Computed values

a-InGaZnO4 (low density, 4.75 g/cc), O atom (bonded to 1 In and 2 Ga; 3.34 Å from the defect) at an O vacancy (charge 0; the missing O was bonded to 1 In, 1 Ga and 2 Zn; nearest metals Zn at 2.1 Å, Ga at 2.2 Å, In at 2.3 Å, Zn at 2.4 Å and Zn at 3.0 Å); r2SCAN meta-GGA (remark: not checked against measurements; a learned potential made the glass; with the core hole its sign may differ); initial-state O 1s binding-energy shift (relative to its element's mean in the defect-free film): 0.32 eV; initial-state O 1s binding-energy shift (relative to the same atom without the defect): -0.06 eV
amorphous In-Ga-Zn oxide (In:Ga:Zn = 1:3:2), O atom (bonded to 1 In, 1 Ga and 1 Zn; 3.11 Å from the defect) at an O vacancy holding two H (charge 0; as two H on metals; the missing O was bonded to 2 In, 1 Ga and 1 Zn; nearest metals In at 1.6 Å, Ga at 1.8 Å, Zn at 2.7 Å, In at 3.3 Å and Ga at 3.8 Å); r2SCAN meta-GGA (remark: not checked against measurements; a learned potential made the glass; the structure isn't a minimum in HSE06; includes a lasting rearrangement of the glass; with the core hole its sign may differ); initial-state O 1s binding-energy shift (relative to its element's mean in the defect-free film): 0.05 eV; initial-state O 1s binding-energy shift (relative to the same atom without the defect): 0.10 eV
amorphous In-Zn oxide (In:Zn = 1:1), O atom (bonded to 2 In and 2 Zn; 3.33 Å from the defect) at an O vacancy (charge 0; the missing O was bonded to 1 In and 3 Zn; nearest metals In at 1.7 Å, Zn at 1.7 Å, Zn at 1.7 Å, Zn at 2.6 Å and Zn at 3.3 Å); r2SCAN meta-GGA (remark: not checked against measurements; a learned potential made the glass; with the core hole its sign may differ); initial-state O 1s binding-energy shift (relative to its element's mean in the defect-free film): -0.31 eV; initial-state O 1s binding-energy shift (relative to the same atom without the defect): -0.04 eV
amorphous indium gallium zinc oxide with an atomic ratio of In:Ga:Zn = 2:1:1, O atom (bonded to 4 In; 2.95 Å from the defect) at interstitial H (charge +1; as a hydroxyl; nearest metals In at 2.7 Å, In at 2.7 Å, In at 2.8 Å, In at 3.2 Å and Ga at 3.4 Å); r2SCAN meta-GGA (remark: not checked against measurements; a learned potential made the glass; without the cell's charged background, about 0.2 eV higher per unit of positive charge; with the core hole its sign may differ); initial-state O 1s binding-energy shift (relative to its element's mean in the defect-free film): 0.34 eV; initial-state O 1s binding-energy shift (relative to the same atom without the defect): 0.19 eV
amorphous indium gallium zinc oxide with an atomic ratio of In:Ga:Zn = 1:3:6, O atom (bonded to 1 In and 3 Zn; 3.92 Å from the defect) at interstitial H (charge +1; as a hydroxyl; nearest metals Ga at 2.4 Å, Zn at 2.4 Å, Zn at 2.6 Å, Ga at 3.2 Å and Zn at 3.4 Å); r2SCAN meta-GGA (remark: not checked against measurements; a learned potential made the glass; without the cell's charged background, about 0.2 eV higher per unit of positive charge; with the core hole its sign may differ); initial-state O 1s binding-energy shift (relative to its element's mean in the defect-free film): 0.03 eV; initial-state O 1s binding-energy shift (relative to the same atom without the defect): -0.01 eV
a-InGaO (In:Ga = 3:1), O atom (bonded to 4 In; 2.96 Å from the defect) at an O vacancy holding one H (charge +1; as H on metal; the missing O was bonded to 3 In; nearest metals In at 2.0 Å, In at 2.1 Å, In at 2.2 Å, In at 3.7 Å and In at 3.7 Å); r2SCAN meta-GGA (remark: not checked against measurements; a learned potential made the glass; without the cell's charged background, about 0.2 eV higher per unit of positive charge; with the core hole its sign may differ); initial-state O 1s binding-energy shift (relative to its element's mean in the defect-free film): 0.15 eV; initial-state O 1s binding-energy shift (relative to the same atom without the defect): 0.23 eV
amorphous indium gallium zinc oxide with an atomic ratio of In:Ga:Zn = 1:4:1, O atom (bonded to 2 In and 1 Ga; 3.24 Å from the defect) at an O vacancy holding one H (charge -1; as H on metal; the missing O was bonded to 1 In and 2 Ga; nearest metals Ga at 1.5 Å, In at 1.6 Å, Ga at 2.3 Å, Ga at 3.3 Å and Zn at 3.6 Å); r2SCAN meta-GGA (remark: not checked against measurements; a learned potential made the glass; metals trap two of the electrons, and in HSE06 such forms are almost never as stable as charge +1; without the cell's charged background, about 0.2 eV higher per unit of positive charge; with the core hole its sign may differ); initial-state O 1s binding-energy shift (relative to its element's mean in the defect-free film): -0.04 eV; initial-state O 1s binding-energy shift (relative to the same atom without the defect): -0.16 eV
amorphous In-Zn oxide (In:Zn = 1:5), O atom (bonded to 1 In and 3 Zn; 3.12 Å from the defect) (the lower in shift of 2 such) at an O vacancy (charge 0; the missing O was bonded to 3 In; nearest metals In at 1.8 Å, In at 1.9 Å, In at 2.3 Å, Zn at 3.1 Å and Zn at 3.2 Å); r2SCAN meta-GGA (remark: not checked against measurements; a learned potential made the glass; with the core hole its sign may differ); initial-state O 1s binding-energy shift (relative to its element's mean in the defect-free film): -0.24 eV; initial-state O 1s binding-energy shift (relative to the same atom without the defect): -0.01 eV
a-InZnO (In:Zn = 5:1), O atom (bonded to 3 In; 1.34 Å from the defect) at interstitial H (charge -1; as a hydroxyl; nearest metals In at 2.7 Å, In at 2.8 Å, In at 2.8 Å, In at 2.8 Å and In at 2.9 Å); r2SCAN meta-GGA (remark: not checked against measurements; a learned potential made the glass; metals trap two of the electrons, and in HSE06 such forms are almost never as stable as charge +1; includes a lasting rearrangement of the glass; without the cell's charged background, about 0.2 eV higher per unit of positive charge; with the core hole its sign may differ); initial-state O 1s binding-energy shift (relative to its element's mean in the defect-free film): 0.08 eV; initial-state O 1s binding-energy shift (relative to the same atom without the defect): 0.31 eV
amorphous indium gallium zinc oxide with an atomic ratio of In:Ga:Zn = 4:2:3, O atom (bonded to 1 Ga and 2 Zn; to 1 In, 1 Ga and 2 Zn without the defect; 2.74 Å from the defect) at an O vacancy (charge +2; the missing O was bonded to 1 In, 1 Ga and 2 Zn; nearest metals Zn at 2.3 Å, Zn at 2.3 Å, Ga at 2.9 Å, Ga at 3.2 Å and In at 3.7 Å); r2SCAN meta-GGA (remark: not checked against measurements; a learned potential made the glass; includes a lasting rearrangement of the glass; without the cell's charged background, about 0.2 eV higher per unit of positive charge; with the core hole its sign may differ); initial-state O 1s binding-energy shift (relative to its element's mean in the defect-free film): 0.01 eV; initial-state O 1s binding-energy shift (relative to the same atom without the defect): 0.12 eV
a-InGaO (In:Ga = 1:1), O atom (bonded to 2 In and 2 Ga; 3.90 Å from the defect) at an O vacancy holding one H (charge +1; as H on metal; the missing O was bonded to 3 In; nearest metals In at 2.0 Å, In at 2.2 Å, In at 2.5 Å, Ga at 3.4 Å and In at 3.4 Å); r2SCAN meta-GGA (remark: not checked against measurements; a learned potential made the glass; without the cell's charged background, about 0.2 eV higher per unit of positive charge; with the core hole its sign may differ); initial-state O 1s binding-energy shift (relative to its element's mean in the defect-free film): 0.12 eV; initial-state O 1s binding-energy shift (relative to the same atom without the defect): 0.07 eV
amorphous indium gallium zinc oxide with an atomic ratio of In:Ga:Zn = 5:1:3, O atom (bonded to 3 In and 1 Ga; 3.19 Å from the defect) at interstitial H (charge -1; as H on metal; nearest metals In at 1.8 Å, Ga at 2.0 Å, Ga at 2.6 Å, Zn at 2.8 Å and In at 3.4 Å); r2SCAN meta-GGA (remark: not checked against measurements; a learned potential made the glass; usually not the lowest form at this charge; without the cell's charged background, about 0.2 eV higher per unit of positive charge; with the core hole its sign may differ); initial-state O 1s binding-energy shift (relative to its element's mean in the defect-free film): -0.15 eV; initial-state O 1s binding-energy shift (relative to the same atom without the defect): 0.16 eV
amorphous indium gallium zinc oxide with an atomic ratio of In:Ga:Zn = 3:1:1, interstitial H (charge -1; with two electrons trapped on metals); r2SCAN meta-GGA (remark: not checked against measurements; a learned potential made the glass; without the cell's charged background, about 0.2 eV higher per unit of positive charge; with the core hole its sign may differ; most sites may ionize in a larger cell; most sites include a lasting rearrangement of the glass; most sites are probably less stable than at charge +1); initial-state O 1s binding-energy shift (averaged over the O other than a hydroxyl's within 4 Å of the defect, relative to the same atoms without it, mean over 15 sites): -0.05 eV; initial-state O 1s binding-energy shift (averaged over the O other than a hydroxyl's within 4 Å of the defect, relative to the same atoms without it, lowest of 15 sites): -0.18 eV; initial-state O 1s binding-energy shift (averaged over the O other than a hydroxyl's within 4 Å of the defect, relative to the same atoms without it, highest of 15 sites): 0.08 eV
amorphous indium gallium zinc oxide with an atomic ratio of In:Ga:Zn = 3:1:2, O atom (bonded to 1 In and 2 Zn; 3.84 Å from the defect) at interstitial H (charge -1; as a hydroxyl; nearest metals Zn at 2.2 Å, In at 2.5 Å, In at 2.7 Å, Ga at 3.3 Å and Ga at 3.3 Å); r2SCAN meta-GGA (remark: not checked against measurements; a learned potential made the glass; the structure isn't a minimum in HSE06; it may ionize in a larger cell; metals trap two of the electrons, and in HSE06 such forms are almost never as stable as charge +1; includes a lasting rearrangement of the glass; without the cell's charged background, about 0.2 eV higher per unit of positive charge; with the core hole its sign may differ); initial-state O 1s binding-energy shift (relative to its element's mean in the defect-free film): -0.18 eV; initial-state O 1s binding-energy shift (relative to the same atom without the defect): 0.28 eV
amorphous indium gallium zinc oxide with an atomic ratio of In:Ga:Zn = 1:1:4, O atom (bonded to 1 In and 2 Zn; 2.93 Å from the defect) at an O vacancy holding two H (charge 0; as two H on metals; the missing O was bonded to 1 Ga and 2 Zn; nearest metals Zn at 1.8 Å, Zn at 1.9 Å, Ga at 2.4 Å, Zn at 3.3 Å and Ga at 3.3 Å); r2SCAN meta-GGA (remark: not checked against measurements; a learned potential made the glass; with the core hole its sign may differ); initial-state O 1s binding-energy shift (relative to its element's mean in the defect-free film): -0.54 eV; initial-state O 1s binding-energy shift (relative to the same atom without the defect): 0.08 eV
amorphous indium gallium zinc oxide with an atomic ratio of In:Ga:Zn = 10:1:1, O atom (bonded to 3 In; 3.55 Å from the defect) at interstitial H (charge -1; as H on metal; nearest metals In at 2.0 Å, In at 2.0 Å, In at 2.5 Å, In at 3.0 Å and Zn at 3.1 Å); r2SCAN meta-GGA (remark: not checked against measurements; a learned potential made the glass; usually not the lowest form at this charge; without the cell's charged background, about 0.2 eV higher per unit of positive charge; with the core hole its sign may differ); initial-state O 1s binding-energy shift (relative to its element's mean in the defect-free film): -0.49 eV; initial-state O 1s binding-energy shift (relative to the same atom without the defect): -0.26 eV
amorphous indium gallium zinc oxide with an atomic ratio of In:Ga:Zn = 4:1:1, O atom (bonded to 2 In and 2 Ga; 3.85 Å from the defect) at an O vacancy (charge +2; the missing O was bonded to 4 In; nearest metals In at 2.3 Å, In at 2.3 Å, In at 2.5 Å, In at 2.6 Å and Ga at 3.7 Å); r2SCAN meta-GGA (remark: not checked against measurements; a learned potential made the glass; without the cell's charged background, about 0.2 eV higher per unit of positive charge; with the core hole its sign may differ); initial-state O 1s binding-energy shift (relative to its element's mean in the defect-free film): 0.46 eV; initial-state O 1s binding-energy shift (relative to the same atom without the defect): 0.31 eV
amorphous indium gallium zinc oxide with an atomic ratio of In:Ga:Zn = 2:1:2, O atom (bonded to 2 In and 1 Ga; 2.67 Å from the defect) at an O vacancy (charge +2; the missing O was bonded to 2 In, 1 Ga and 1 Zn; nearest metals Zn at 1.9 Å, Ga at 2.0 Å, In at 2.4 Å, In at 2.6 Å and Ga at 3.3 Å); r2SCAN meta-GGA (remark: not checked against measurements; a learned potential made the glass; without the cell's charged background, about 0.2 eV higher per unit of positive charge; with the core hole its sign may differ); initial-state O 1s binding-energy shift (relative to its element's mean in the defect-free film): 0.21 eV; initial-state O 1s binding-energy shift (relative to the same atom without the defect): 0.67 eV
amorphous In-Ga-Zn oxide (In:Ga:Zn = 1:2:1), O atom (bonded to 1 Ga and 2 Zn; 2.50 Å from the defect) at an O vacancy holding two H (charge 0; as two H on metals; the missing O was bonded to 1 In, 2 Ga and 1 Zn; nearest metals Ga at 1.8 Å, Ga at 2.1 Å, In at 2.1 Å, Zn at 2.6 Å and Zn at 3.6 Å); r2SCAN meta-GGA (remark: not checked against measurements; a learned potential made the glass; with the core hole its sign may differ); initial-state O 1s binding-energy shift (relative to its element's mean in the defect-free film): -0.09 eV; initial-state O 1s binding-energy shift (relative to the same atom without the defect): 0.28 eV
amorphous indium gallium zinc oxide with an atomic ratio of In:Ga:Zn = 1:1:2, O atom (bonded to 1 In and 3 Zn; 3.73 Å from the defect) at an O vacancy (charge 0; the missing O was bonded to 1 In and 3 Zn; nearest metals In at 1.6 Å, Zn at 1.8 Å, Zn at 2.3 Å, Zn at 2.4 Å and Ga at 3.6 Å); r2SCAN meta-GGA (remark: not checked against measurements; a learned potential made the glass; with the core hole its sign may differ); initial-state O 1s binding-energy shift (relative to its element's mean in the defect-free film): 0.22 eV; initial-state O 1s binding-energy shift (relative to the same atom without the defect): 0.19 eV
a-InGaO (In:Ga = 1:2), O atom (bonded to 2 In and 1 Ga; to 1 In and 2 Ga without the defect; 2.31 Å from the defect) at interstitial H (charge -1; as a hydroxyl; nearest metals Ga at 2.5 Å, In at 2.6 Å, Ga at 2.6 Å, In at 2.8 Å and Ga at 2.9 Å); r2SCAN meta-GGA (remark: not checked against measurements; a learned potential made the glass; metals trap two of the electrons, and in HSE06 such forms are almost never as stable as charge +1; includes a lasting rearrangement of the glass; without the cell's charged background, about 0.2 eV higher per unit of positive charge; with the core hole its sign may differ); initial-state O 1s binding-energy shift (relative to its element's mean in the defect-free film): -0.35 eV; initial-state O 1s binding-energy shift (relative to the same atom without the defect): -0.74 eV